First-principles data

compound  space group  system  method  remark  electron work function [eV]  measured
Mo2SeTe3  -  point defect Mo_Se× in a sheet, 36-atom cell  DFT-LDA  doubtful  4.60  -
BaAg4Sb2  P42/mnm  (100) surface, 12.7 Å film  vdW-DF3-opt2  -  4.37  -
dihafnium selenide (Hf2Se)  -  (0001)-oriented slab, about 12 Å thick, with Ti for the outermost Hf  DFT-LDA  -  4.15  -
IrSn4  -  (100)-oriented slab, about 13 Å thick  MVS  -  4.31  -
WVO4  P-421m  (001) surface, 11.1 Å film  r2SCAN meta-GGA  -  5.05  -
LaPdGa  P-62m  (10-10) surface, 18.6 Å film  r²SCAN+rVV10+SOC  -  2.52  -
Ag2In  Pnma  (010) surface, 8.4 Å film  r2SCAN meta-GGA  -  4.19  -
Ca5Pt2  C2/c  (001) surface, 7.5 Å film  DFT (PBEsol)  -  2.89  -
Ru3PtGeSi3  -  (110)-oriented slab, about 11 Å thick  EV93  -  4.30  -
Nb  P63/mmc  (10-10) surface, 9.4 Å film  r²SCAN+rVV10  -  4.13  Nb (bcc, Im-3m): work function = 4 eV (thermionic emission)
Au5Zn2  C2/c  (001) surface, 11.0 Å film  DFT (PBEsol)  -  4.82  -
Zr2PtSi2Ge  -  (100)-oriented slab, about 8 Å thick (on the ordered crystal's own axes), with Ta for the outermost Ge  HSE06 hybrid DFT  -  4.13  -
SrMgAgSn2  I-4m2  (100) surface, 11.5 Å film  HSE06 hybrid DFT  -  3.72  -
La2PdCu  Amm2  (010) surface, 5.9 Å film  vdW-DF2  -  3.57  -
NbRuNiAl  F-43m  (110) surface, 10.7 Å film  HSE06 hybrid DFT  -  4.39  -
SnSiTe3  P-31m  atomically thin sheet, 2 layers  HSE06 hybrid DFT  -  4.99  -
DyCuAs2  P4/nmm  (100) surface, 3.9 Å film  DFT (PBEsol)  -  4.52  -
AuZn5  P-62m  (10-10) surface, 12.4 Å film  HSE06 hybrid DFT  -  3.75  -
FeRhNi2  I4/mmm  (100) surface, 7.1 Å film  HSE06 hybrid DFT  -  4.37  -
Ba2MoO4  I4/mmm  (001) surface, 13.5 Å film  DFT (PBEsol)  -  1.04  -
VPdAu  I4mm  (110) surface, 5.8 Å film  r2SCAN meta-GGA  -  4.67  -
Ti2CuAl4  R3m  (11-20) surface, 7.0 Å film  DFT (PBEsol)  -  3.88  -
Mg2GaAl2  P2/m  (001) surface, 13.8 Å film  HSE06 hybrid DFT  -  4.18  -
Ba2ScO4  I4/mmm  (001) surface, 6.6 Å film  r2SCAN meta-GGA  -  4.21  -